First-principles data

LaScP [No. 139], (100) face, 4.2 Å film / r²SCAN+SOC / density of states within about 0.2 eV of the Fermi energy: 1.419 states/eV per atom
Rh2Co5Ni [No. 160] / DFT (r2SCAN) / total magnetic moment per atom: 1.43 μB/atom
La3Ni2Si3 [No. 63], (001) face, 7.6 Å film / DFT-PBEsol / work function: 3.81 eV
chalcopyrite cadmium silicon diphosphide, neutral P antisite on the Si site, 40-atom cell / r²SCAN+rVV10 / total spin magnetic moment of the cell: 0.926 μB / maximum spin magnetic moment on a single atom: 0.108 μB
Mo4BSi [No. 124], (101) face, 9.2 Å film / DFT-PBEsol / density of states within about 0.2 eV of the Fermi energy: 0.641 states/eV per atom
Hf2ZrRhAu2Al3 [No. 38], (010) face, 11.6 Å film / r²SCAN+SOC (remark: doubtful: it includes the strain energy of another functional's geometry) / surface energy: 2.07 J/m2
Fe3B2 [P4/mbm] / DFT-PBEsol / bulk modulus B_0: 258 GPa
cubic zinc telluride, Nb on the Zn site, 1 in 16 / r²SCAN+D3(BJ) / substitutional energy: 2.74 eV
Mg8Rh2Au [No. 12], (001) face, 18.5 Å film / DFT-PBEsol / surface energy: 1.47 J/m2
Fe13Ge3 [Pm-3m] / DFT (r2SCAN) / density of states within about 0.4 eV of the Fermi energy: 0.637 states/eV per atom / spin polarization near the Fermi level: -44.73 % / maximum spin magnetic moment on a single atom: 2.882 μB
Ca5MgTe4S2 [No. 12] / DFT-PBEsol / ΔH_f: -1.64 eV/atom
Mg3Pd4Al2 [P-3m1], (11-20) surface, 8.7 Å film / rev-vdW-DF2 / work function: 4.37 eV
Mg2ZnWO6 [No. 146] / DFT (r2SCAN) / a: 5.162 Å / length of lattice vector c: 13.83 Å
Mn3Fe3Ge2 [No. 187], neutral B in an interstitial position, 24-atom cell / r²SCAN+rVV10 / density of states within about 0.4 eV of the Fermi energy: 0.681 states/eV per atom / spin polarization near the Fermi level: -30.47 % / total spin magnetic moment of the cell: 51.17 μB / maximum spin magnetic moment on a single atom: 3.441 μB
Ir4InSe8 [F-43m], (001) surface, 15.9 Å film / hybrid DFT (HSE06) (remark: doubtful: it includes the strain energy of another functional's geometry) / surface energy: 0.43 J/m2
Ga6NP3As2 [No. 6], neutral As vacancy defect (site 1 of 2), 24-atom cell, from the pure elements / DFT-PBEsol / formation energy: 2.55 eV